DFT results

When TaP (P-6m2) is calculated with r²SCAN, the current spin polarization P (majority minus minority) is 0.00 %, the minimum plasma frequency over all directions is 1.94 eV, the highest Drude plasma frequency along any direction is 2.56 eV, the product of bulk resistivity and electron mean free path is 50.9 10⁻¹⁶ Ω m², the ρ × λ (best axis) is 37.7 10⁻¹⁶ Ω m² and the ρ_0λ along the worst transport axis is 61.6 10⁻¹⁶ Ω m².
We ran r²SCAN on Zr4O5F (P-42m, no. 111) and found that its current spin polarization P (majority minus minority) is 0.00 %, its minimum plasma frequency over all directions is 1.10 eV, its highest Drude plasma frequency along any direction is 3.63 eV, its product of bulk resistivity and electron mean free path is 39.1 10⁻¹⁶ Ω m², its ρ × λ (best axis) is 27.2 10⁻¹⁶ Ω m² and its ρ_0λ along the worst transport axis is 301.9 10⁻¹⁶ Ω m².
When Cr3S4-type Co3Se4 is calculated with r2SCAN+rVV10, the current spin polarization P (majority minus minority) is 0.00 %, the rms group velocity of electrons at the Fermi energy is 2.09 10⁵ m/s, the minimum plasma frequency over all directions is 0.70 eV, the product of bulk resistivity and electron mean free path is 165.0 10⁻¹⁶ Ω m², the ρ × λ (best axis) is 133.5 10⁻¹⁶ Ω m² and the ρ_0λ along the worst transport axis is 217.0 10⁻¹⁶ Ω m².
When LaY4Te6 (Cmcm) is calculated with r2SCAN+rVV10, the current spin polarization P (majority minus minority) is 0.00 %, the rms group velocity of electrons at the Fermi energy is 4.88 10⁵ m/s, the minimum plasma frequency over all directions is 1.13 eV, the product of bulk resistivity and electron mean free path is 33.7 10⁻¹⁶ Ω m², the ρ × λ (best axis) is 23.2 10⁻¹⁶ Ω m² and the ρ_0λ along the worst transport axis is 160.0 10⁻¹⁶ Ω m².
When TlTe (Fm-3m) is calculated with r2SCAN+rVV10, the current spin polarization P (majority minus minority) is 0.00 %, the rms group velocity of electrons at the Fermi energy is 10.20 10⁵ m/s, the minimum plasma frequency over all directions is 6.42 eV, the product of bulk resistivity and electron mean free path is 12.2 10⁻¹⁶ Ω m², the ρ × λ (best axis) is 12.2 10⁻¹⁶ Ω m² and the ρ_0λ along the worst transport axis is 12.2 10⁻¹⁶ Ω m².
When Ba3Ca4Ru (C2/m) is calculated with r²SCAN, the current spin polarization P (majority minus minority) is 0.00 %, the minimum plasma frequency over all directions is 0.90 eV, the highest Drude plasma frequency along any direction is 1.62 eV, the product of bulk resistivity and electron mean free path is 61.2 10⁻¹⁶ Ω m², the ρ × λ (best axis) is 42.9 10⁻¹⁶ Ω m² and the ρ_0λ along the worst transport axis is 117.7 10⁻¹⁶ Ω m².
When CuAg2Zn3 (P-62m, no. 189) is calculated with r²SCAN, the current spin polarization P (majority minus minority) is 0.00 %, the minimum plasma frequency over all directions is 5.99 eV, the highest Drude plasma frequency along any direction is 6.75 eV, the product of bulk resistivity and electron mean free path is 13.8 10⁻¹⁶ Ω m², the ρ × λ (best axis) is 13.3 10⁻¹⁶ Ω m² and the ρ_0λ along the worst transport axis is 15.2 10⁻¹⁶ Ω m².
We ran r2SCAN+rVV10 on Te3Se (C2/m, no. 12) and found that its current spin polarization P (majority minus minority) is 0.00 %, its rms group velocity of electrons at the Fermi energy is 13.30 10⁵ m/s, its minimum plasma frequency over all directions is 6.11 eV, its product of bulk resistivity and electron mean free path is 8.4 10⁻¹⁶ Ω m², its ρ × λ (best axis) is 6.9 10⁻¹⁶ Ω m² and its ρ_0λ along the worst transport axis is 14.6 10⁻¹⁶ Ω m².
We ran r²SCAN on PtSi2 (Pnnm, no. 58) and found that its current spin polarization P (majority minus minority) is 0.00 %, its minimum plasma frequency over all directions is 3.32 eV, its highest Drude plasma frequency along any direction is 4.91 eV, its product of bulk resistivity and electron mean free path is 18.5 10⁻¹⁶ Ω m², its ρ × λ (best axis) is 12.7 10⁻¹⁶ Ω m² and its ρ_0λ along the worst transport axis is 24.8 10⁻¹⁶ Ω m².
When Rb4Pt (Cmcm, no. 63) is calculated with r2SCAN+rVV10, the current spin polarization P (majority minus minority) is 0.00 %, the rms group velocity of electrons at the Fermi energy is 5.44 10⁵ m/s, the minimum plasma frequency over all directions is 1.67 eV, the product of bulk resistivity and electron mean free path is 39.1 10⁻¹⁶ Ω m², the ρ × λ (best axis) is 28.3 10⁻¹⁶ Ω m² and the ρ_0λ along the worst transport axis is 84.6 10⁻¹⁶ Ω m².
We ran r²SCAN on Ag4CdSn (Amm2) and found that its current spin polarization P (majority minus minority) is 0.00 %, its minimum plasma frequency over all directions is 6.73 eV, its highest Drude plasma frequency along any direction is 7.83 eV, its product of bulk resistivity and electron mean free path is 11.3 10⁻¹⁶ Ω m², its ρ × λ (best axis) is 10.1 10⁻¹⁶ Ω m² and its ρ_0λ along the worst transport axis is 12.2 10⁻¹⁶ Ω m².
When Nb2O3F3 (R-3m, no. 166) is calculated with r²SCAN, the current spin polarization P (majority minus minority) is 0.00 %, the minimum plasma frequency over all directions is 2.82 eV, the highest Drude plasma frequency along any direction is 3.70 eV, the product of bulk resistivity and electron mean free path is 19.8 10⁻¹⁶ Ω m², the ρ × λ (best axis) is 17.7 10⁻¹⁶ Ω m² and the ρ_0λ along the worst transport axis is 25.9 10⁻¹⁶ Ω m².
When MgAg4Cd3 (Im-3m, no. 229) is calculated with r²SCAN, the current spin polarization P (majority minus minority) is 0.00 %, the minimum plasma frequency over all directions is 8.50 eV, the highest Drude plasma frequency along any direction is 8.50 eV, the product of bulk resistivity and electron mean free path is 9.9 10⁻¹⁶ Ω m², the ρ × λ (best axis) is 9.9 10⁻¹⁶ Ω m² and the ρ_0λ along the worst transport axis is 9.9 10⁻¹⁶ Ω m².
We ran r²SCAN on Mg2PbN (Cmcm, no. 63) and found that its current spin polarization P (majority minus minority) is 0.00 %, its minimum plasma frequency over all directions is 1.26 eV, its highest Drude plasma frequency along any direction is 5.73 eV, its product of bulk resistivity and electron mean free path is 23.0 10⁻¹⁶ Ω m², its ρ × λ (best axis) is 13.7 10⁻¹⁶ Ω m² and its ρ_0λ along the worst transport axis is 270.0 10⁻¹⁶ Ω m².
When Ta3Te4 (P6_3/m, no. 176) is calculated with r²SCAN, the current spin polarization P (majority minus minority) is 0.00 %, the minimum plasma frequency over all directions is 0.68 eV, the largest r2SCAN plasma frequency ω_p over all directions is 3.25 eV, the product of bulk resistivity and electron mean free path is 40.2 10⁻¹⁶ Ω m², the ρ × λ (best axis) is 14.8 10⁻¹⁶ Ω m² and the ρ_0λ along the worst transport axis is 280.3 10⁻¹⁶ Ω m².
When ReSi2 (I4/mmm) is calculated with r²SCAN, the current spin polarization P (majority minus minority) is 0.00 %, the minimum plasma frequency over all directions is 5.37 eV, the highest Drude plasma frequency along any direction is 8.19 eV, the product of bulk resistivity and electron mean free path is 9.0 10⁻¹⁶ Ω m², the ρ × λ (best axis) is 6.1 10⁻¹⁶ Ω m² and the ρ_0λ along the worst transport axis is 11.8 10⁻¹⁶ Ω m².